Zn₃S₂Se (space group Cmc2₁, No. 36), (110)-oriented surface, 7.6-Å-thick slab / PBEsol / theoretical VBM–CBM gap: 2.50 eV
NaHgPS4 (space group I-4), (100) surface, 9.5 Å film / HISS (remark: doubtful: the cells may differ in a second way, such as a distortion that only some of them made, so their differences needn't come from the stated change) / theoretical VBM–CBM gap: 4.02 eV
zirconium titanium vanadium nitride (ZrTi₂V₂N₅) (space group I4/mmm, No. 139), (110)-oriented surface, 4.2-Å-thick slab / r2SCAN / theoretical VBM–CBM gap: 0.00 eV
ZnInPS (space group R3m), (11-20) surface, 4.0 Å film / HISS / theoretical VBM–CBM gap: 3.45 eV